Simulation summary

| formula | space group | theory | electron effective mass m* [m_e] |
|---|---|---|---|
| Cd₃Zn₃S₂Se₄ | P3m1 | GGA-PBEsol | 0.09 |